First-principles data

Pd3PtAu2Zn2 in No. 107 by r²SCAN+SOC → calculated Eg 0.00 eV
Ag2GeSTe2(010) slab in No. 36, thickness t = 3.6 Å by HSE06 hybrid DFT → calculated Eg 2.27 eV
Mg5Ga4Al4 in I4/m, (100) surface, 7.7 Å film by r2SCAN meta-GGA → calculated Eg 0.00 eV
MgZn2S2Te(100) slab in No. 44, thickness t = 8.0 Å by HSE06 hybrid DFT → calculated Eg 2.64 eV
La3GeS2(11-20) slab in No. 164, thickness t = 4.2 Å by HSE06 hybrid DFT → calculated Eg 0.00 eV
Na5AuBr2Cl2 in C2/m by DFT (PBEsol) → calculated Eg 2.81 eV
Sc6In2N(111) slab in No. 225, thickness t = 20.6 Å by r²SCAN+SOC → calculated Eg 0.00 eV
YSc3Pd8Cu4 in Immm by DFT (PBEsol) → calculated Eg 0.00 eV
Bi2Sb2SeTe5 in No. 44 by HSE06 hybrid DFT → calculated Eg 0.00 eV
CdSnS2 in P63mc, (11-20) surface, 4.0 Å film by r2SCAN meta-GGA → calculated Eg 2.22 eV
PbS(010) slab in No. 11, thickness t = 6.0 Å by DFT (PBEsol) → calculated Eg 1.14 eV; vs experiment: bulk PbS (Fm-3m): band gap = 0.41 eV (direct)
LiCdInTe2Se in No. 1 by TPSSh → calculated Eg 1.86 eV
Ge3Si in No. 11 by DFT-LDA (remark: doubtful: the gap is so narrow that the bands may be crossed or inverted) → calculated Eg 0.08 eV
Rb2BaCd2SeS3 in No. 8 by DFT (PBEsol) → calculated Eg 1.44 eV
Ba3In2O4S2(101) slab in No. 139, thickness t = 4.2 Å by HISS → calculated Eg 2.54 eV
CsRbS2 in No. 44 by DD-r²SCANH → calculated Eg 4.21 eV
Cs2Te3 in No. 36 by r2SCAN meta-GGA → calculated Eg 0.77 eV
Ru4PdSi5(110) slab in No. 123, thickness t = 4.1 Å by HISS → calculated Eg 0.00 eV
IrSn2 in No. 225 by optB86b-vdW → calculated Eg 0.00 eV; vs experiment: band gap = 0 eV (a metal, no gap)
Y7Pd2S2, (010) thin film, slab thickness of about 15 Å, surface indexed in the ordered cell by HSE06 hybrid DFT → calculated Eg 0.00 eV
S in No. 20 by HSE03 → calculated Eg 2.44 eV; vs experiment: S (Fddd): band gap = 2.65 eV (direct)
PdNi4Cu4(110) slab in No. 139, thickness t = 10.7 Å by HISS → calculated Eg 0.00 eV
Mg4La2IrRh(010) slab in No. 38, thickness t = 10.4 Å by r²SCAN+SOC → calculated Eg 0.00 eV
tetragonal Sr2CoOsO6(100) slab, thickness t = 5.5 Å by r²SCAN+rVV10 → calculated Eg 0.17 eV